Calculations on an O atom (bonded to 1 Ga and 3 Zn; 3.20 Å from the defect) at an O vacancy (charge +2; the missing O was bonded to 1 In, 1 Ga and 2 Zn; nearest metals Ga at 2.2 Å, In at 2.4 Å, Zn at 2.7 Å, Zn at 2.9 Å and Ga at 3.3 Å) in amorphous InGaZnO4 (cooled at 270 K/ps) with DFT (r2SCAN) (remark: not checked against measurements; a learned potential made the glass; without the cell's charged background, about 0.2 eV higher per unit of positive charge; with the core hole its sign may differ) yield a ΔE_B(O 1s, initial state) with respect to the pristine-film O average of 0.46 eV and an O 1s binding energy shift in the initial-state approximation, relative to the same atom without the defect of -0.19 eV.